{"compound": "AuCoLi2Mg4", "space_group": "R-3m", "system": "[0001] axis strained uniaxially by -1.2%", "method": "DFT (PBEsol)", "mean transverse strain ε_trans [%]": 0.213}